DFT results

Q: What does rev-vdW-DF2 give for Nb_2 on clean Ge(100)-p(2×2) with buckled dimers (lowest form found, unreacted with the surface) (remark: the same calculation in r2SCAN+rVV10 missed its lab check; may include a change of the surface itself; rests on an intact structure that is metastable against reacting with the surface)?
A: The energy gain per atom on clustering of isolated adatoms (positive if clustering is favorable) is -0.14 eV, the energy required to detach a single atom from the cluster onto the bare surface as an isolated adatom is -0.28 eV and the E_f/atom, referenced to the bulk metal is 1.36 eV.